## LaSc3Al8 (Cm), titanium atom occupying a scandium lattice site (Ti_{Sc}) (next to 12 Al, 3 La and 1 Sc), 1/9 substitution
rev-vdW-DF2 results
remark: doubtful: it includes the strain energy of another functional's geometry
substitution energy: 0.9 eV

## Ag2ClBr (Fmm2), (110) face, 8.1 Å thick
DFT-r2SCAN results
electron affinity: 3.7 eV